First-principles data

[r²SCAN] Eu3LiO16S4 (space group Pm): volume = 12.3 A^3/atom
[r²SCAN] Ca2LaPtO6 (space group P21/c): μ_0M = 0.085 T, electron spin polarisation at ε_F = -99 %
[r²SCAN] AgC2O6Pd (space group P-1): C11 = 196 GPa, C12 = 76.5 GPa, C13 = 70.2 GPa, C22 = 142 GPa, C23 = 65.2 GPa, C33 = 78.5 GPa
[r²SCAN] CaIr2Zr (space group P4/mmm), 193Ir Mössbauer spectrum: Ir isomer shift relative to Ir metal = 1.27 mm/s
[r²SCAN] Ga10La2Pt (space group I4/mmm): width of the photon-energy range with hyperbolic dispersion = 0.00 eV, ⟨ε_2^inter⟩ (800–2500 nm) = 45
[r²SCAN] LaRh3Sn2 (space group P6/mmm): 5d orbital population per La atom (occupied states) = 1.9, occupied La 5d band center relative to the Fermi level = -2.56 eV, 4f orbital population per La atom (occupied states) = 0.2, occupied La 4f band center relative to the Fermi level = -1.72 eV, 4d orbital population per Rh atom (occupied states) = 8.4, occupied Rh 4d band center relative to the Fermi level = -2.38 eV
[r2SCAN+rVV10] MgSb2 (space group Immm): abs. cross section per particle volume (small sphere in water, 400–700 nm) = 11 μm²/μm³, abs. cross section per particle volume (small sphere in water, 700–1350 nm) = 4.0 μm²/μm³
[r²SCAN] AgRhSe4 (space group P2/m): ρλ along the worst axis = 349 ×10⁻¹⁶ Ω m²
[r²SCAN] Rh4YZr3 (space group R-3m): Y 4d projected DOS at the Fermi level (states/eV per Y atom) = 0.36, Zr 4d projected DOS at the Fermi level (states/eV per Zr atom) = 0.46, Rh 4d projected DOS at the Fermi level (states/eV per Rh atom) = 0.27
[r²SCAN] BaMg7Zn5 (space group Imm2): reflectivity for light of wavelength 450 nm = 77 %, reflectivity for light of wavelength 550 nm = 80 %, reflectivity for light of wavelength 633 nm = 79 %, reflectivity for light of wavelength 650 nm = 79 %
[r²SCAN] Cu3Pt4 (space group C2/m): ε_2 at 3 eV excluding the intraband (Drude) term = 11, ε_2 at 5 eV excluding the intraband (Drude) term = 5.1
[r2SCAN+U] Br8KPuSr2 (space group P2/m): magnitude of the spin contribution to the plutonium magnetic moment in the presence of SOC = 4.65 μ_B, net spin moment with SOC = 4.86 μB per formula unit